DFT results

amorphous Ga-Zn oxide (Ga:Zn = 1:5), Ga atom (neighbours O at 1.79, 1.84 and 1.85 Å; nearest metal Zn at 2.94 Å; 1.78 Å from the defect) with the most spin in its sphere at an O vacancy (charge +1; the missing O was bonded to 1 Ga and 2 Zn; nearest metals Ga at 1.8 Å, Zn at 1.9 Å, Zn at 2.0 Å, Zn at 3.2 Å and Ga at 3.2 Å) / HSE06 on r2SCAN geometries (remark: not checked against measurements; a learned potential made the glass; this method's Ga and In couplings were 30 to 70% too small in two measured radicals; the isotropic part lacks core polarization; this form is never the stable one in HSE06) / isotropic average Tr(A)/3 of the ⁶⁹Ga hyperfine tensor: 559 MHz / ⁶⁹Ga principal hyperfine coupling (smallest in magnitude): 513 MHz / ⁶⁹Ga hyperfine principal value (intermediate in magnitude): 515 MHz / ⁶⁹Ga hyperfine tensor eigenvalue of greatest magnitude: 649 MHz